{"formula": "ZrWMo", "sg": "Imma", "xc": "DFT (r2SCAN)", "bulk modulus [GPa]": 210}
{"formula": "UFeGa", "sg": "Amm2", "xc": "DFT (r2SCAN)", "bulk modulus [GPa]": 89}